DFT results

MoNa$_{2}$RbF$_{6}$ [Pnnm] / r2SCAN+U / effective density of states in the valence band at room temperature 9.9e+20 cm⁻³ / valence-band separation E$_{v1}$ − E$_{v2}$ within the VBM spin channel 0.00 eV
ReKF$_{6}$ [R$\bar{3}$m] / r²SCAN / effective density of states in the valence band at room temperature 6.3e+20 cm⁻³ / valence-band separation E$_{v1}$ − E$_{v2}$ within the VBM spin channel 0.02 eV
Ti$_{2}$CrNa$_{2}$S$_{6}$ [C2/m] / r²SCAN / effective density of states in the valence band at room temperature 1.5e+20 cm⁻³ / valence-band separation E$_{v1}$ − E$_{v2}$ within the VBM spin channel 0.81 eV / energy spacing ΔE between the α- and β-spin valence-band tops 0.87 eV
USnCl6 [P-31c] / r2SCAN+U / effective density of states in the valence band at room temperature 2.1e+19 cm⁻³ / valence-band separation E$_{v1}$ − E$_{v2}$ within the VBM spin channel 0.00 eV / energy spacing ΔE between the α- and β-spin valence-band tops 0.35 eV
BaV3O8 [P-1] / r2SCAN+U / effective density of states in the valence band at room temperature 7.7e+20 cm⁻³ / valence-band separation E$_{v1}$ − E$_{v2}$ within the VBM spin channel 1.20 eV / energy spacing ΔE between the α- and β-spin valence-band tops 1.28 eV
Na2CaUO4 [P2/m] / r2SCAN+U / effective density of states in the valence band at room temperature 5.9e+20 cm⁻³ / valence-band separation E$_{v1}$ − E$_{v2}$ within the VBM spin channel 0.51 eV / energy spacing ΔE between the α- and β-spin valence-band tops 2.81 eV
NbFeF$_{6}$ [P$\bar{1}$] / r2SCAN+U / effective density of states in the valence band at room temperature 2.4e+20 cm⁻³ / valence-band separation E$_{v1}$ − E$_{v2}$ within the VBM spin channel 1.24 eV
YCm$_{3}$(PO$_{4}$)$_{4}$ [Cm] / r²SCAN / effective density of states in the valence band at room temperature 7.4e+20 cm⁻³ / valence-band separation E$_{v1}$ − E$_{v2}$ within the VBM spin channel 0.00 eV / energy spacing ΔE between the α- and β-spin valence-band tops 0.22 eV
Bi$_{2}$CuSe$_{4}$O$_{12}$ [P2$_{1}$/c] / r²SCAN / effective density of states in the valence band at room temperature 2.5e+20 cm⁻³ / valence-band separation E$_{v1}$ − E$_{v2}$ within the VBM spin channel 0.00 eV / energy spacing ΔE between the α- and β-spin valence-band tops 0.50 eV
MnCoTl$_{2}$Cl$_{6}$ [P$\bar{1}$] / r2SCAN+U / effective density of states in the valence band at room temperature 5.4e+20 cm⁻³ / valence-band separation E$_{v1}$ − E$_{v2}$ within the VBM spin channel 0.00 eV / energy spacing ΔE between the α- and β-spin valence-band tops 0.20 eV
NpS$_{2}$O$_{8}$ [C2/m] / r²SCAN / effective density of states in the valence band at room temperature 7.1e+20 cm⁻³ / valence-band separation E$_{v1}$ − E$_{v2}$ within the VBM spin channel 0.15 eV / energy spacing ΔE between the α- and β-spin valence-band tops 0.69 eV
Mn$_{5}$TiP$_{6}$O$_{24}$ [P1] / r2SCAN+U / effective density of states in the valence band at room temperature 8.8e+19 cm⁻³ / valence-band separation E$_{v1}$ − E$_{v2}$ within the VBM spin channel 0.24 eV / energy spacing ΔE between the α- and β-spin valence-band tops 0.15 eV
CoCs$_{2}$TeO$_{6}$ [C2/m] / r2SCAN+U / effective density of states in the valence band at room temperature 3.2e+20 cm⁻³ / valence-band separation E$_{v1}$ − E$_{v2}$ within the VBM spin channel 0.33 eV / energy spacing ΔE between the α- and β-spin valence-band tops 0.05 eV
C$_{18}$H$_{10}$CuN$_{4}$O$_{4}$ [P$\bar{1}$] / r2SCAN+rVV10 / effective density of states in the valence band at room temperature 1.2e+21 cm⁻³ / valence-band separation E$_{v1}$ − E$_{v2}$ within the VBM spin channel 0.03 eV
MoSnNaF$_{6}$ [P$\bar{3}$1c] / r2SCAN+U / effective density of states in the valence band at room temperature 5.6e+19 cm⁻³ / valence-band separation E$_{v1}$ − E$_{v2}$ within the VBM spin channel 0.31 eV / energy spacing ΔE between the α- and β-spin valence-band tops 0.82 eV
CrMnLaCaO$_{6}$ [Pc] / r2SCAN+U / effective density of states in the valence band at room temperature 3.5e+20 cm⁻³ / valence-band separation E$_{v1}$ − E$_{v2}$ within the VBM spin channel 0.00 eV / energy spacing ΔE between the α- and β-spin valence-band tops 1.12 eV
BaK$_{3}$I$_{4}$ [P6$_{3}$/mmc] / r2SCAN+rVV10 / effective density of states in the valence band at room temperature 3.1e+19 cm⁻³ / valence-band separation E$_{v1}$ − E$_{v2}$ within the VBM spin channel 0.00 eV
CeKRb$_{2}$Cl$_{8}$ [P$\bar{1}$] / r2SCAN+rVV10 / effective density of states in the valence band at room temperature 3.6e+20 cm⁻³ / valence-band separation E$_{v1}$ − E$_{v2}$ within the VBM spin channel 0.59 eV / energy spacing ΔE between the α- and β-spin valence-band tops 0.45 eV
V$_{5}$TlS$_{8}$ [Cm] / r²SCAN / effective density of states in the valence band at room temperature 3.5e+19 cm⁻³ / valence-band separation E$_{v1}$ − E$_{v2}$ within the VBM spin channel 0.31 eV / energy spacing ΔE between the α- and β-spin valence-band tops 0.12 eV
UAg$_{2}$Tl$_{2}$Se$_{4}$ [C2/m] / r2SCAN+rVV10 / effective density of states in the valence band at room temperature 1.4e+20 cm⁻³ / valence-band separation E$_{v1}$ − E$_{v2}$ within the VBM spin channel 0.26 eV / energy spacing ΔE between the α- and β-spin valence-band tops 0.56 eV
TiIn$_{2}$MnO$_{6}$ [R3] / r2SCAN+U / effective density of states in the valence band at room temperature 6.8e+19 cm⁻³ / valence-band separation E$_{v1}$ − E$_{v2}$ within the VBM spin channel 0.00 eV / energy spacing ΔE between the α- and β-spin valence-band tops 1.67 eV
LiMnSc4S8 [Cm] / r²SCAN / effective density of states in the valence band at room temperature 2.9e+19 cm⁻³ / valence-band separation E$_{v1}$ − E$_{v2}$ within the VBM spin channel 0.60 eV / energy spacing ΔE between the α- and β-spin valence-band tops 0.73 eV
K2CuCl2F2 [Cmce] / r²SCAN / effective density of states in the valence band at room temperature 1e+21 cm⁻³ / valence-band separation E$_{v1}$ − E$_{v2}$ within the VBM spin channel 0.00 eV / energy spacing ΔE between the α- and β-spin valence-band tops 0.11 eV
SnKRb$_{2}$F$_{8}$ [P2/m] / r²SCAN / effective density of states in the valence band at room temperature 1.4e+21 cm⁻³ / valence-band separation E$_{v1}$ − E$_{v2}$ within the VBM spin channel 0.00 eV / energy spacing ΔE between the α- and β-spin valence-band tops 0.02 eV
BaYFe<sub>4</sub>O<sub>7</sub> [P2<sub>1</sub>, monoclinic] / r2SCAN+U / effective density of states in the valence band at room temperature 1.4e+21 cm⁻³ / valence-band separation E$_{v1}$ − E$_{v2}$ within the VBM spin channel 0.00 eV / energy spacing ΔE between the α- and β-spin valence-band tops 0.08 eV
PuHCl$_{6}$ [C2/c] / r2SCAN+rVV10 / effective density of states in the valence band at room temperature 5.9e+20 cm⁻³ / valence-band separation E$_{v1}$ − E$_{v2}$ within the VBM spin channel 0.00 eV / energy spacing ΔE between the α- and β-spin valence-band tops 0.20 eV
Ni$_{2}$CrV$_{3}$P$_{6}$O$_{24}$ [P1] / r2SCAN+U / effective density of states in the valence band at room temperature 5.5e+20 cm⁻³ / valence-band separation E$_{v1}$ − E$_{v2}$ within the VBM spin channel 0.17 eV / energy spacing ΔE between the α- and β-spin valence-band tops 1.76 eV
Sn$_{2}$FeCaO$_{6}$ [P4$_{2}$/nmc] / r2SCAN+U / effective density of states in the valence band at room temperature 7.4e+20 cm⁻³ / valence-band separation E$_{v1}$ − E$_{v2}$ within the VBM spin channel 0.00 eV / energy spacing ΔE between the α- and β-spin valence-band tops 0.51 eV
NpCaCl$_{6}$ [R$\bar{3}$] / r2SCAN+rVV10 / effective density of states in the valence band at room temperature 9.8e+20 cm⁻³ / valence-band separation E$_{v1}$ − E$_{v2}$ within the VBM spin channel 0.00 eV / energy spacing ΔE between the α- and β-spin valence-band tops 1.04 eV
Li2Ni5O10 [C2/m] / r2SCAN+U / effective density of states in the valence band at room temperature 1.8e+20 cm⁻³ / valence-band separation E$_{v1}$ − E$_{v2}$ within the VBM spin channel 0.31 eV / energy spacing ΔE between the α- and β-spin valence-band tops 0.93 eV
Pu$_{2}$Na$_{2}$O$_{7}$ [C2/m] / r²SCAN / effective density of states in the valence band at room temperature 2e+20 cm⁻³ / valence-band separation E$_{v1}$ − E$_{v2}$ within the VBM spin channel 0.09 eV / energy spacing ΔE between the α- and β-spin valence-band tops 0.94 eV
C$_{4}$H$_{16}$Cl$_{4}$CuN$_{2}$O$_{2}$ [C2/c] / r2SCAN+rVV10 / effective density of states in the valence band at room temperature 2.8e+20 cm⁻³ / valence-band separation E$_{v1}$ − E$_{v2}$ within the VBM spin channel 0.00 eV / energy spacing ΔE between the α- and β-spin valence-band tops 0.08 eV